Computed values

| Formula | System | Functional | Remark | Result |
|---|---|---|---|---|
| surface reaction SiH₂F₂_ads → SiHF₂_ads + H_ads on tetragonal MoSi₂(110) terminated by both Mo and Si atoms | - | optB88-vdW//rev-vdW-DF2 | the same calculation in rev-vdW-DF2 missed its lab check; it probably has a faster way to split | activation barrier from the adsorbed reactant 0.05 eV; energy of the transition state relative to the gas-phase reactant -1.08 eV |
| Al(C₂H₅)Cl₂* → Al(C₂H₅)Cl* + Cl* on Al/Rh-terminated RhAl(110) | - | r2SCAN+rVV10//rev-vdW-DF2 | the same calculation in rev-vdW-DF2 missed its lab check | activation barrier from the adsorbed reactant 0.13 eV; energy of the transition state relative to the gas-phase reactant -2.07 eV |
| the reaction TiNI3* → TiI3* + N* on N/Ti-terminated TiN(100) | - | RPBE//rev-vdW-DF2 | - | activation barrier from the adsorbed reactant 3.03 eV |
| CH₃NH* dissociation to CH₃N* + H* at the (10-15) surface of ruthenium | - | RPBE//rev-vdW-DF2 | - | activation barrier from the adsorbed reactant 1.13 eV |
| reaction Ti(cyclo[CCHCHCHCH])* → Ti* + cyclo[CCHCHCHCH]* on Si-terminated C54-TiSi2(111) precovered with 8.8 Si per nm² | 1.36 nm² surface supercell | r2SCAN+rVV10//rev-vdW-DF2 | the same calculation in rev-vdW-DF2 missed its lab check on clean surfaces' barriers; the surface itself rearranges; the saddle is mainly another motion than the bond's breaking | activation barrier from the adsorbed reactant 3.10 eV; reverse activation barrier from the separately adsorbed products 1.06 eV; energy of the transition state less that on the clean surface, both relative to the gas -0.16 eV |
| the reaction CH2NH2* → CHNH2* + H* on Al-terminated Al3Ta(110) | - | rev-vdW-DF2 | this method missed its lab check | activation barrier from the adsorbed reactant 1.51 eV |
| scission of chemisorbed SiH₂F₂ into adsorbed SiH₂F and adsorbed F on CsCl-type RuSi(110) with Ru/Si termination | - | RPBE//rev-vdW-DF2 | it probably has a faster way to split | activation barrier from the adsorbed reactant 1.29 eV; energy of the transition state relative to the gas-phase reactant 0.35 eV |
| the reaction NH3* → NH2* + H* on Rh(111) precovered with 3.0 CH2CHCH2 per nm² | 1.01 nm² cell | optB88-vdW//rev-vdW-DF2 | the same calculation in rev-vdW-DF2 missed its lab check on clean surfaces' barriers | activation barrier from the adsorbed reactant 1.26 eV; reverse activation barrier from the separately adsorbed products 1.19 eV; energy of the transition state relative to the gas-phase reactant 0.48 eV; energy of the transition state less that on the clean surface, both relative to the gas 0.19 eV |
| reaction chain-C6* → CCCC* + C2* on Si-terminated MnP-type RhSi(011) (axes b < a < c) | chain-C6: a chain of bare carbon atoms | RPBE//rev-vdW-DF2 | - | activation barrier from the adsorbed reactant 1.99 eV |
| the reaction CHCHCCCHO* → CCCHO* + C2H2* on Mo(321) | - | r2SCAN+rVV10//rev-vdW-DF2 | the same calculation in rev-vdW-DF2 missed its lab check | activation barrier from the adsorbed reactant 0.53 eV |
| Al–Br scission in adsorbed Al(CH₃CH(CH₂)CH₃)3Br yielding surface-bound Al(CH₃CH(CH₂)CH₃)3 and Br fragments on Al-terminated γ-TiAl(110) | - | optB88-vdW//rev-vdW-DF2 | the same calculation in rev-vdW-DF2 missed its lab check; only an estimate, as no saddle converged | activation barrier from the adsorbed reactant 0.37 eV |
| reaction CpH* → (Cp)* + H* on Si-terminated TiSi(210) (axes b < c < a) | - | rev-vdW-DF2 | this method missed its lab check; the saddle is mainly another motion than the bond's breaking | activation barrier from the adsorbed reactant 0.32 eV; energy of the transition state relative to the gas-phase reactant -0.65 eV |
| the reaction Ni(CH3CH(CH3)NC(CH3)NC(CH3)CH3)(iPr-amd)* → Ni(iPr-amd)* + CH3CH(CH3)NC(CH3)NC(CH3)CH3* on Ni-terminated δ-Ni2Si(100) (axes b < a < c) | iPr-amd: N,N'-diisopropylacetamidinate | optB88-vdW//rev-vdW-DF2 | the same calculation in rev-vdW-DF2 missed its lab check | activation barrier from the adsorbed reactant 0.19 eV |
| elementary step CN_ads → C_ads + N_ads at the Si-terminated Mo₅Si₃(110) surface | - | rev-vdW-DF2 | this method missed its lab check | activation barrier from the adsorbed reactant 2.01 eV |
| reaction W((CH3)3CN)2* → W(CH3C(CH2)(CH3)N)((CH3)3CN)* + H* on Si-terminated tetragonal WSi2(112) | - | r2SCAN+rVV10//rev-vdW-DF2 | the same calculation in rev-vdW-DF2 missed its lab check | activation barrier from the adsorbed reactant 1.53 eV |
| reaction Ta(CH3)* → Ta* + CH3* on N-terminated ε-TaN(10-11) | - | RPBE//rev-vdW-DF2 | - | activation barrier from the adsorbed reactant 1.19 eV |
| reaction Ir(cod)* → Ir* + cod* on Al/Ir-terminated IrAl(110) | cod: 1,5-cyclooctadiene | r2SCAN+rVV10//rev-vdW-DF2 | the same calculation in rev-vdW-DF2 missed its lab check; a much lower path may exist; DFT didn't follow the whole path | activation barrier from the adsorbed reactant 2.60 eV |
| the reaction SiI2N(C(CH3)(NCH3))(CH3)* → SiIN(C(CH3)(NCH3))(CH3)* + I* on Sc/Si-terminated ScSi(010) (axes c < a < b) | - | rev-vdW-DF2 | this method missed its lab check; the program warned about an electronic state; the saddle is mainly another motion than the bond's breaking | activation barrier from the adsorbed reactant 0.05 eV |
| H loss from adsorbed CH₃C(CH)(CH₂)NH₂ to give CH₃C(C)(CH₂)NH₂* and H* on β-Mo₂N(001) with Mo/N termination | - | r2SCAN+rVV10//rev-vdW-DF2 | the same calculation in rev-vdW-DF2 missed its lab check | activation barrier from the adsorbed reactant 0.34 eV |
| the reaction Si(CH3)(OC(CH3)(CHC(CH3)(O)))* → SiOC(CH3)(CHC(CH3)(O))* + CH3* on Co(0001) | - | rev-vdW-DF2 | this method missed its lab check | activation barrier from the adsorbed reactant 1.76 eV |
| the reaction CH3NH2* → CH3* + NH2* on Si-terminated NbSi2(10-12) | - | r2SCAN+rVV10//rev-vdW-DF2 | the same calculation in rev-vdW-DF2 missed its lab check; the surface itself rearranges | activation barrier from the adsorbed reactant 1.70 eV |
| the reaction CHCCHC* → 2 CHC* on Ir(211) | - | RPBE//rev-vdW-DF2 | - | activation barrier from the adsorbed reactant 1.35 eV |
| reaction Co(PF3)* → Co* + PF3* on Co/Si-terminated CoSi(100) precovered with 15.4 Si per nm² | 1.17 nm² surface supercell | r2SCAN+rVV10//rev-vdW-DF2 | the same calculation in rev-vdW-DF2 missed its lab check on clean surfaces' barriers; the surface itself rearranges; the layer rearranges into a higher form than its reference, and a lower one may exist; the barrier may be too high, as the path starts above the reactants' lowest state; the slab's lower magnetic state isn't used | activation barrier from the adsorbed reactant 1.08 eV; reverse activation barrier from the separately adsorbed products 0.50 eV |
| the reaction CH2OH* → CHOH* + H* on Al/Co-terminated CoAl(110) | - | RPBE//rev-vdW-DF2 | - | activation barrier from the adsorbed reactant 0.21 eV |